{"formula": "the reaction MoOF4* → MoF4* + O* on Mo(110)", "xc": "rev-vdW-DF2", "remark": "this method missed its lab check; the barrier may be too low, as DFT didn't follow the whole path; it probably has a faster way to split", "activation barrier from the adsorbed reactant [eV]": 0.13, "energy of the transition state relative to the gas-phase reactant [eV]": -3.48}
{"formula": "the reaction cyclo[C(CCH)CHCH(O)CHCH]* → cyclo[C(CC)CHCH(O)CHCH]* + H* on Ru(10-11)", "xc": "rev-vdW-DF2", "remark": "this method missed its lab check", "activation barrier from the adsorbed reactant [eV]": 0.71}